Computed values

RhClI₂ (C2/m), 2D sheet, 1 monolayer
functional: HSE12s
conduction band minimum below the vacuum level: 4.1 eV

CsTlF₂ (001) surface (C2/m), 10.8 Å slab
functional: HSE06
conduction band minimum below the vacuum level: 1.6 eV

Al₂Si₂P₃Br₃ (P31m), 2D sheet, 1 monolayer
functional: LDA
remark: doubtful
conduction band minimum below the vacuum level: 4.0 eV

Cs₂TlCl₅ (100) surface (I4mm), 7.7 Å slab
functional: LDA
conduction band minimum below the vacuum level: 4.5 eV

CdHg₂S₂Se (010) surface (Cmc2₁), 7.3 Å slab
functional: N12-SX
conduction band minimum below the vacuum level: 4.1 eV

BaScAuS₃ (010) surface (P2₁/m), 7.8 Å slab
functional: HSE06
conduction band minimum below the vacuum level: 2.9 eV

Ca3STe2 (P63/mmc), (10-10) surface, 11.0 Å film
functional: LDA
remark: doubtful: the cells may differ in a second way, such as a distortion that only some of them made, so their differences needn't come from the stated change
conduction band minimum below the vacuum level: 3.9 eV

AuCoF₆ (P1̄), 2D sheet, 1 monolayer
functional: PBEsol
conduction band minimum below the vacuum level: 7.3 eV

In3Al2AsSb4 (C2), (100) surface, 19.8 Å film
functional: r2SCAN
conduction band minimum below the vacuum level: 3.9 eV

SrTaF₇ (010) surface (P2₁/m), 14.4 Å slab
functional: LDA
conduction band minimum below the vacuum level: 4.1 eV

AlB₃N₄ (112̄0) surface (R3m), 5.4 Å slab
functional: BEEF-vdW
conduction band minimum below the vacuum level: 2.6 eV

Ga₂Al₂BAs₅ (112̄0) surface (R3m), 5.8 Å slab
functional: r2SCAN
conduction band minimum below the vacuum level: 4.7 eV